Simulation summary

When Ta2MoN3 (P-62c, hexagonal) is calculated with DFT-r2SCAN, the mean atomic volume is 11.2 Å3/atom.